Calculated properties

Sr5Ge2P6(100) in Pbam (half a layer of Sr termination above P) was studied in r2SCAN+rVV10, where its specific surface energy equals 0.7 J m⁻².